bare Cu(110), ordered monolayer of the thiol C6H6S (R-SH → RS* + ½ H2, R = phenyl) by r2SCAN+rVV10 on rev-vdW-DF2 geometries (remark: this kind of calculation missed its lab check; without the metal adatoms that real thiolates bind; at one density or more, a ring has leant over, and binds through its carbons) => packing density with the lowest energy per molecule among 3.19, 3.72 and 4.46 3.19 molecules/nm²
adsorbate-free NiAl(110), ordered monolayer of the phosphonic acid C11H26NO3P (R-PO(OH)2 → RPO3H* + ½ H2, R = 11-aminoundecyl) by r2SCAN+rVV10 on rev-vdW-DF2 geometries (remark: this kind of calculation missed its lab check) => molecular surface concentration (3.46 or 4.33, whichever has the lower energy per molecule) 4.33 molecules/nm²
clean rutile GeO$_{2}$(110) slab, ordered monolayer of the thiol C10H5F17S (R-SH → RS* + H*, R = 1H,1H,2H,2H-perfluorodecyl, H* on a surface anion) by BEEF-vdW on rev-vdW-DF2 geometries (remark: this kind of calculation missed its lab check; sensitive to the slab's thickness) => packing density with the lowest energy per molecule among 2.24, 2.8 and 3.74 2.80 molecules/nm²
bare Ti(0001), ordered monolayer of the thiol C4H10S (R-SH → RS* + ½ H2, R = butyl) by rev-vdW-DF2 (remark: this kind of calculation missed its lab check; r2SCAN+rVV10's magnetism here may be an artefact; at one density or more, without spin, though the layer may be magnetic) => packing density with the lowest energy per molecule among 3.85, 4.49 and 5.39 3.85 molecules/nm²
clean rutile SnO$_{2}$(110) slab, ordered monolayer of the phosphonic acid C10H6F17O3P (R-PO(OH)2 → RPO3H* + H*, R = 1H,1H,2H,2H-perfluorodecyl, H* on a surface anion) by rev-vdW-DF2 (remark: this kind of calculation missed its lab check; sensitive to the slab's thickness; at one density or more, a proton has passed between the heads, so the equation gives their average form; at one density or more, protons moved, so the layer isn't quite the equation's product) => packing density with the lowest energy per molecule among 1.86, 2.33 and 3.11 1.86 molecules/nm²
clean rutile TiO$_{2}$(110) slab, ordered monolayer of the carboxylic acid C8H8O2 (R-COOH → RCOO* + H*, R = benzyl, H* on a surface anion) by BEEF-vdW on rev-vdW-DF2 geometries (remark: this kind of calculation missed its lab check; sensitive to the slab's thickness; at one density or more, not every molecule is bonded to the surface; at one density or more, protons moved, so the layer isn't quite the equation's product) => packing density with the lowest energy per molecule among 2.61, 3.49 and 5.23 2.61 molecules/nm²
adsorbate-free GaN(10$\bar{1}$0), ordered monolayer of the phosphonic acid C6H7O3P (R-PO(OH)2 → RPO3H* + H*, R = phenyl, H* on a surface anion) by BEEF-vdW on rev-vdW-DF2 geometries (remark: this kind of calculation missed its lab check; at one density or more, protons moved, so the layer isn't quite the equation's product) => packing density with the lowest energy per molecule among 2.43, 3.04 and 4.06 3.04 molecules/nm²
bare monoclinic WO3(001), ordered monolayer of the phosphonic acid C11H26NO3P (R-PO(OH)2 → RPO3H* + H*, R = 11-aminoundecyl, H* on a surface anion) by r2SCAN+rVV10 on rev-vdW-DF2 geometries (remark: this kind of calculation missed its lab check; at one density or more, protons moved, so the layer isn't quite the equation's product) => molecular surface concentration (1.84 or 3.69, whichever has the lower energy per molecule) 3.69 molecules/nm²
hydroxylated α-Al2O3(0001), with 15.3 bridging OH per nm², ordered monolayer of the aminosilane C10H12F5NSi (O-H* + R-SiMe2(NMe2) → O-SiMe2R* + HNMe2, R = pentafluorophenyl) by BEEF-vdW on rev-vdW-DF2 geometries (remark: this kind of calculation missed its lab check; at one density or more, includes a rearrangement of the surface) => packing density with the lowest energy per molecule among 2.04, 2.56 and 3.41 2.04 molecules/nm²
adsorbate-free RuAl(110), ordered monolayer of the carboxylic acid C12H25NO2 (R-COOH → RCOO* + ½ H2, R = 11-aminoundecyl) by optB88-vdW on rev-vdW-DF2 geometries (remark: this kind of calculation missed its lab check; r2SCAN+rVV10's magnetism here may be an artefact) => packing density with the lowest energy per molecule among 3.19, 3.99 and 5.32 5.32 molecules/nm²
unmodified silver (111), ordered monolayer of the carboxylic acid C12H22O2 (R-COOH → RCOO* + ½ H2, R = undec-10-enyl) by optB88-vdW on rev-vdW-DF2 geometries (remark: this kind of calculation missed its lab check) => packing density with the lowest energy per molecule among 3.97, 4.63 and 5.56 5.56 molecules/nm²
unmodified platinum (111), ordered monolayer of the phosphonic acid C10H6F17O3P (R-PO(OH)2 → RPO3* + H2, R = 1H,1H,2H,2H-perfluorodecyl) by optB88-vdW on rev-vdW-DF2 geometries (remark: this kind of calculation missed its lab check) => packing density with the lowest energy per molecule among 2.5, 3 and 3.75 3.75 molecules/nm²
uncoated θ-TaN(0001) whose outermost layer is Ta, ordered monolayer of the carboxylic acid C9H18O2 (R-COOH → RCOO* + ½ H2, R = octyl) by r2SCAN+rVV10 on rev-vdW-DF2 geometries (remark: this kind of calculation missed its lab check; at one density or more, a carboxylate has bent over, and binds through its carbon too) => packing density with the lowest energy per molecule among 3.84, 4.48 and 5.38 3.84 molecules/nm²
bare Ru(0001), ordered monolayer of the phosphonic acid C12H27O3P (R-PO(OH)2 → RPO3H* + ½ H2, R = dodecyl) by r2SCAN+rVV10 on rev-vdW-DF2 geometries (remark: this kind of calculation missed its lab check) => packing density with the lowest energy per molecule among 3.17, 3.97 and 4.54 4.54 molecules/nm²
unmodified nickel (111), ordered monolayer of the thiol C11H22S (R-SH → RS* + ½ H2, R = undec-10-enyl) by rev-vdW-DF2 (remark: this kind of calculation missed its lab check) => packing density with the lowest energy per molecule among 3.85, 4.81 and 5.5 5.50 molecules/nm²
unmodified gold (111), ordered monolayer of the carboxylic acid C13H23F3O2 (R-COOH → RCOO* + ½ H2, R = 12,12,12-trifluorododecyl) by r2SCAN+rVV10 on rev-vdW-DF2 geometries (remark: this kind of calculation missed its lab check; without the herringbone reconstruction) => packing density with the lowest energy per molecule among 3.43, 3.92 and 4.58 4.58 molecules/nm²
bare wurtzite ZnO(10$\bar{1}$0), ordered monolayer of the thiol C7H8S (R-SH → RS* + H*, R = benzyl, H* on a surface anion) by BEEF-vdW on rev-vdW-DF2 geometries (remark: this kind of calculation missed its lab check) => packing density with the lowest energy per molecule among 2.39, 2.98 and 3.98 2.39 molecules/nm²
adsorbate-free MgO(100), ordered monolayer of the amine C10H6F17N (R-NH2 → RNH2*, R = 1H,1H,2H,2H-perfluorodecyl) by rev-vdW-DF2 (remark: this kind of calculation missed its lab check) => packing density with the lowest energy per molecule among 2.84, 3.25 and 3.79 2.84 molecules/nm²